Calculated properties

tetragonal La3AuCu2 (P4/mmm)
functional: r2SCAN+D3(BJ)-ATM
remark: doubtful
N(E) within ~0.2 eV of EF: 0.786 states/eV per atom

Zr4RhCu (Cmmm), on the lattice of Ti4RhCu
functional: HSE06
N(E) within ~0.2 eV of EF: 0.311 states/eV per atom